First-principles data

formula	case	theory	remark	H binding energy relative to interstitial H 5.0 Å into a-InGaZnO₄, positive if bound, EF at the VBM of a-InGaZnO₄ [eV]	binding energy (positive if bound) relative to interstitial H 5.0 Å into the amorphous InGaZnO₄, Fermi level at the CBM of amorphous InGaZnO₄ [eV]
C on O's site with added H near the interface of amorphous SiO₂ on amorphous InGaZnO₄ (model 2)	6.6 Å into the amorphous InGaZnO4 from interface 1	DFT-r2SCAN	one site in one model; includes a wider rearrangement of the stack; an unsure charge correction; the passivant doesn't stay bonded at the defect; its depth differs with its charge; not checked against measurements	0.47	0.47